Computed values

| formula | space group | case | functional | remark | result | experimental value |
|---|---|---|---|---|---|---|
| (0 0 1)-oriented triclinic LiCa<sub>2</sub>Mg<sub>12</sub>Ni<sub>4</sub>AlO<sub>20</sub> surface | P-1, No. 2 | - | HSE06, as a correction to r²SCAN+U+rVV10 | - | HSE06 ionization potential 4.75 eV; electron affinity (EA) from the HSE06 hybrid functional -0.20 eV | - |
| (0 0 1)-oriented monoclinic NiSe<sub>2</sub>O<sub>7</sub> surface | P2<sub>1</sub>, No. 4 | - | HSE06, as a correction to r²SCAN+U+rVV10 | - | HSE06 ionization potential 9.85 eV; hybrid-functional (HSE06) electron affinity at the most stable facet 5.36 eV | - |
| (10-14)-oriented rhombohedral NiNb<sub>3</sub>F<sub>18</sub> surface | R32, No. 155 | - | HSE06, as a correction to r²SCAN+rVV10 | about 0.5 eV more on a face of like energy | HSE06 ionization potential 11.55 eV; hybrid-functional (HSE06) electron affinity at the most stable facet 8.29 eV | - |
| (0001)-oriented trigonal Pb<sub>2</sub>Hf<sub>2</sub>Ge<sub>11</sub>O<sub>30</sub> surface | P-31m, No. 162 | - | HSE06, as a correction to r²SCAN+rVV10 | about 1.6 eV less on a face of like energy | HSE06 ionization potential 10.83 eV; hybrid-functional (HSE06) electron affinity at the most stable facet 8.16 eV | - |
| (1 0 1)-oriented orthorhombic Gd<sub>3</sub>RuO<sub>7</sub> surface | Cmcm, No. 63 | - | HSE06, as a correction to r²SCAN+rVV10 | the crystal distorts in a learned potential | HSE06 ionization potential 6.95 eV; hybrid-functional (HSE06) electron affinity at the most stable facet 4.79 eV | - |
| (0 1 0)-oriented monoclinic La<sub>2</sub>NiHfO<sub>6</sub> surface | P2<sub>1</sub>/c, No. 14 | against: Si | HSE06, as a correction to r²SCAN+U+rVV10 | about 1.2 eV less on a face of like energy | HSE06 ionization potential 6.52 eV; electron affinity (EA) from the HSE06 hybrid functional 0.98 eV | - |
| (1 0 0)-oriented orthorhombic CsRbLiGaAs<sub>2</sub> surface | Pbcm, No. 57 | - | HSE06, as a correction to r²SCAN+rVV10 | about 0.4 eV more on a face of like energy | HSE06 ionization potential 1.30 eV; hybrid-functional (HSE06) electron affinity at the most stable facet -0.18 eV | - |
| (0001)-oriented trigonal Sc<sub>2</sub>Al<sub>2</sub>Si<sub>11</sub>C<sub>11</sub>O<sub>6</sub> surface | P3m1, No. 156 | - | HSE06, as a correction to r²SCAN+rVV10 | - | HSE06 ionization potential 8.17 eV; electron affinity (EA) from the HSE06 hybrid functional 5.67 eV | - |
| SnTe | I4/m | (100) surface | HSE06, as a correction to r²SCAN+rVV10 | - | HSE06 ionization potential 4.63 eV; electron affinity (EA) from the HSE06 hybrid functional 3.78 eV | SnTe (cubic, Fm-3m): electron affinity 4.5 eV (298 K) |
| pyrochlore Y2Hf2O7 | Fd-3m | (211) surface, against: InP | HSE06, as a correction to r²SCAN | - | HSE06 ionization potential 5.78 eV; electron affinity (EA) from the HSE06 hybrid functional 0.99 eV | - |
| (1 1 0)-oriented tetragonal AgMn<sub>2</sub>InTe<sub>4</sub> surface | I-42m, No. 121 | - | HSE06, as a correction to r²SCAN+rVV10 | - | HSE06 ionization potential 6.01 eV; hybrid-functional (HSE06) electron affinity at the most stable facet 3.89 eV | - |
| (0 0 1)-oriented triclinic Sn<sub>3</sub>(SO<sub>4</sub>)<sub>2</sub>(SeO<sub>4</sub>)<sub>4</sub> surface | P-1, No. 2 | - | HSE06, as a correction to r²SCAN+rVV10 | - | HSE06 ionization potential 10.64 eV; hybrid-functional (HSE06) electron affinity at the most stable facet 6.24 eV | - |